Calculated properties

Mg3S2Se (Immm) was studied in r2SCAN50, where its calculated smallest direct gap equals 5.817 eV.